According to r2SCAN+D3(BJ)-ATM, the point defect V_Rh^{0} in tetragonal LaHfRh2 (P4/mmm) (32-atom cell, from the pure elements) has a formation enthalpy of 2.02 eV.
According to HSE06, the point defect V_Ag^{0} (next to 6 Ag and 6 Al) in monoclinic Ag5Al7 (P2/m) (24-atom cell, Al-rich) (remark: doubtful: it includes the strain energy of another functional's geometry) has a formation enthalpy of 0.64 eV.
At the r2SCAN level, the point defect H_i^{0} in cubic Cs2SiH6 (Fm-3m) (36-atom cell, from the pure elements) shows a formation enthalpy of 1.23 eV.
According to SevenNet-l3i5 (machine-learned potential), a neutral vanadium antisite on the platinum site (12-fold site) in hexagonal V2FePt6 (P-62m) (27-atom cell, from the pure elements) (remark: not the ground state) has a formation enthalpy of -0.30 eV.
According to PBEsol, the point defect H_i^{0} in tetragonal Ca6LaTe8 (I4/mmm) (30-atom cell, from the pure elements) has a formation enthalpy of 0.02 eV.
According to rVV10, the point defect Mo_W^{0} (next to 6 S) in hexagonal WMoS2Se2 (P-6m2) (36-atom cell, from the pure elements) has a formation enthalpy of -0.25 eV.
According to PBEsol, a neutral Cs interstitial in CsMnVCl6 (P312) (27-atom cell, from the pure elements) has a formation enthalpy of -2.00 eV.
According to PET-MAD-S 1.6 (machine-learned potential), the point defect V_Si^{0} in hexagonal thorium disilicide (P6/mmm) (24-atom cell, Si-rich) has a formation enthalpy of 0.33 eV.
At the SevenNet-0 (machine-learned potential) level, the point defect Sb_Bi^{0} in orthorhombic Cs4Cu2SbBi (Amm2) (32-atom cell, from the pure elements) shows a formation enthalpy of -0.43 eV.
At the WC level, the point defect Ga_P^{0} (site 2 of 3) in tetragonal InGa5P6 (P-4m2) (24-atom cell, from the pure elements) (remark: doubtful: it includes the strain energy of another functional's geometry) shows a formation enthalpy of 1.98 eV.
According to PET-OMAD-S (machine-learned potential), the point defect P_Al^{0} (site 2 of 3) in rhombohedral GaAl3PSb3 (R3m) (32-atom cell, from the pure elements) has a formation enthalpy of 1.29 eV.
According to rev-vdW-DF2, the point defect V_Pt^{0} (site 3 of 3) in orthorhombic RhPt5In2 (Pbam) (32-atom cell, from the pure elements) (remark: doubtful: it includes the strain energy of another functional's geometry) has a formation enthalpy of 1.28 eV.
According to SOGGA, a neutral Al-on-Y antisite in YNi4Al (Cmmm) (36-atom cell, from the pure elements) (remark: doubtful: it includes the strain energy of another functional's geometry) has a formation enthalpy of 1.85 eV.
At the PET-OMat-S (machine-learned potential) level, the point defect V_Ni^{0} in orthorhombic ZrNiInSe3 (Cmcm) (36-atom cell, from the pure elements) shows a formation enthalpy of 0.78 eV.
According to SG4, the point defect V_Ga^{0} (4-fold site) in tetragonal La2Ir4CuGa3 (P-4m2) (30-atom cell, from the pure elements) (remark: doubtful: it includes the strain energy of another functional's geometry) has a formation enthalpy of 3.15 eV.
At the HSE06 level, the point defect H_i^{0} in trigonal Nb10Ge7 (P-31m) (34-atom cell, Nb-rich) (remark: doubtful: it includes the strain energy of another functional's geometry) shows a formation enthalpy of -0.08 eV.